## rock salt Ga0.75Sc0.25N with O on 12.5% of the anion sites and compensating vacancies on 4.17% of the cation sites, stress-free, one quasi-random Ga34Sc12N42O6 cell
DFT-PBEsol results
remark: the same calculation in r2SCAN+rVV10 missed its lab check
energy relative to the wurtzite-type (B4) structure: 365.5 meV per formula unit

## layered hexagonal (held flat) Al0.75Sc0.25N with Ti on 12.5% of the cation sites and compensating vacancies on 4.17% of the cation sites, stress-free, one quasi-random Al28Sc12Ti6N48 cell
DFT-r2SCAN results
remark: not checked against measurements
energy relative to the wurtzite-type (B4) structure: 36.7 meV per formula unit

## layered hexagonal AlN co-doped with 8.33 cat% Mg and 8.33 cat% Hf, held flat, stress-free, Al40Mg4Hf4N48 SQS supercell, one configuration
DFT-PBEsol results
remark: not checked against measurements
energy relative to the wurtzite-type (B4) structure: 114.5 meV per formula unit

## zinc blende Al0.75Sc0.25N with La on 12.5% of the cation sites, stress-free, one quasi-random Al30Sc12La6N48 cell
DFT (LDA) results
remark: not checked against measurements
energy relative to the wurtzite-type (B4) structure: 87.0 meV per formula unit

## sphalerite-type AlN with La occupying 4.17% of the cation sublattice, stress-free, Al46La2N48 SQS supercell, one configuration
DFT (LDA) results
remark: not checked against measurements
energy relative to the wurtzite-type (B4) structure: 50.6 meV per formula unit

## ZnO with 41.7% cation-site Mg doping in the layered-hexagonal (h-BN-type) phase, layers held planar, stress-free, Zn28Mg20O48 SQS supercell, one configuration
DFT (LDA) results
remark: not checked against measurements
energy relative to the wurtzite-type (B4) structure: 29.6 meV per formula unit

## rock salt ZnO with uncompensated vacancies on 2.08% of the O sites, no external stress, supercell composition Zn48O47
DFT-r2SCAN results
remark: the same calculation in r2SCAN+rVV10 missed its lab check
energy relative to the wurtzite-type (B4) structure: 217.0 meV per formula unit

## layered hexagonal (held flat) AlN with Ca on 8.33% of the cation sites and Zr on 8.33% of the cation sites, stress-free, one quasi-random Al40Ca4Zr4N48 cell
DFT (LDA) results
remark: not checked against measurements
energy relative to the wurtzite-type (B4) structure: 148.5 meV per formula unit

## layered hexagonal (held flat) GaN with Be on 18.8% of the cation sites and compensating vacancies on 6.25% of the N sites, stress-free, one quasi-random Ga39Be9N45 cell
DFT (LDA) results
remark: not checked against measurements
energy relative to the wurtzite-type (B4) structure: 400.1 meV per formula unit

## rocksalt-structured GaN with substitutional Hf (18.8% of cation sites) and charge-compensating cation vacancies (6.25% of cation sites), stress-free, Ga36Hf9N48 SQS supercell, one configuration
DFT-r2SCAN results
remark: the same calculation in r2SCAN+rVV10 missed its lab check
energy relative to the wurtzite-type (B4) structure: 469.3 meV per formula unit

## sphalerite-type ZnO with Mg occupying 25% of the cation sublattice, stress-free, Zn36Mg12O48 SQS supercell, one configuration
HSE06 on r2SCAN+rVV10 geometries results
remark: not checked against measurements
energy relative to the wurtzite-type (B4) structure: 30.2 meV per formula unit

## Be-doped rocksalt AlN with 12.5% cation substitution and charge-compensating vacancies on 4.17% of the nitrogen sites, stress-free, Al42Be6N46 SQS supercell, one configuration
DFT-PBEsol results
remark: the same calculation in r2SCAN+rVV10 missed its lab check
energy relative to the wurtzite-type (B4) structure: 235.7 meV per formula unit

## layered hexagonal (held flat) AlN with Mg on 4.17% of the cation sites and V on 2.08% of the cation sites, stress-free, one quasi-random Al45Mg2VN48 cell
DFT-PBEsol results
remark: not checked against measurements
energy relative to the wurtzite-type (B4) structure: 153.4 meV per formula unit

## rocksalt-structured Ga0.75Sc0.25N with substitutional Lu at a cation fraction of 12.5%, stress-free, Ga30Sc12Lu6N48 SQS supercell, one configuration
r2SCAN+rVV10 results
remark: this method missed its lab check
energy relative to the wurtzite-type (B4) structure: 332.5 meV per formula unit

## sphalerite-type Al0.67Sc0.33N with Gd occupying 16.7% of the cation sublattice, stress-free, Al24Sc16Gd8N48 SQS supercell, one configuration
DFT-PBEsol results
remark: not checked against measurements
energy relative to the wurtzite-type (B4) structure: 139.3 meV per formula unit

## layered hexagonal Al0.75Sc0.25N co-doped with 2.08 cat% Ca and 2.08 cat% Hf, held flat, stress-free, Al34Sc12HfCaN48 SQS supercell, one configuration
HSE06 on r2SCAN+rVV10 geometries results
remark: not checked against measurements
energy relative to the wurtzite-type (B4) structure: 109.7 meV per formula unit